First-principles data

Task: estimate the r2SCAN+rVV10 result for Sr5P2O2 (Pbam).
Answer: E$_f$ -2.05 eV/atom